First-principles data

Within HSE12s, a (010)-oriented surface of As$_{3}$BiPd$_{4}$ (Imm2, no. 44) (18.0 Å film) (remark: doubtful: it includes the strain energy of another functional's geometry) is found to have a specific surface energy of 0.9 J m⁻².
Within HSE06, a (001)-oriented surface of monoclinic Bi$_{2}$Rh (6.2 Å film) (remark: doubtful: it includes the strain energy of another functional's geometry) is found to have a specific surface energy of 0.3 J m⁻².
Within PBEsol, a (110)-oriented surface of AlFeMn (P4/nmm, no. 129) (7.9 Å film) is found to have a specific surface energy of 2.3 J m⁻².
A (010)-oriented surface of C$_{2}$Hf$_{3}$N$_{3}$Ti$_{2}$ (Imm2, no. 44) (4.5 Å film) was studied in HSE06 (remark: doubtful: it includes the strain energy of another functional's geometry), where its specific surface energy equals 1.7 J m⁻².
Within HSE06, the (11-20) surface of Ti4AuAsN2 (P-6m2) (6.1 Å film) (remark: doubtful: it includes the strain energy of another functional's geometry) is found to have a specific surface energy of 1.9 J m⁻².
Within r2SCAN, a (10$\bar{1}$0)-oriented surface of Ni$_{2}$Ti (P6$_{3}$/mmc, no. 194) (12.2 Å film) is found to have a specific surface energy of 2.4 J m⁻².
A (11$\bar{2}$0)-oriented surface of GaRhSr$_{2}$ (R3m, no. 160) (6.4 Å film) was studied in r2SCAN, where its specific surface energy equals 0.7 J m⁻².
Within r2SCAN, a (11$\bar{2}$0)-oriented surface of AsO$_{6}$PbV (P312, no. 149) (5.0 Å film) is found to have a specific surface energy of 0.3 J m⁻².
Within SOGGA, a (100)-oriented surface of Sc$_{5}$SnTe$_{5}$ (C2/m, no. 12) (6.1 Å film) (remark: doubtful: it includes the strain energy of another functional's geometry) is found to have a specific surface energy of 1.2 J m⁻².
Within HSE06, a (100)-oriented surface of FMnO$_{3}$Sr$_{2}$ (P4/nmm, no. 129) (7.6 Å film) (remark: not the ground state; doubtful: it includes the strain energy of another functional's geometry) is found to have a specific surface energy of 0.6 J m⁻².
A (110)-oriented surface of CaLa$_{2}$PdPt$_{2}$Sn$_{3}$ (Amm2, no. 38) (7.9 Å film) was studied in r2SCAN, where its specific surface energy equals 1.1 J m⁻².
A (010)-oriented surface of BaIn$_{5}$Rh$_{2}$ (Immm, no. 71) (7.8 Å film) was studied in PBEsol, where its specific surface energy equals 0.9 J m⁻².